formula; symmetry; functional; ΔHf [eV per atom]
fergusonite DyNbO4; -; r²SCAN; -3.5
Ca2PbPt2; Fdd2; r²SCAN; -0.8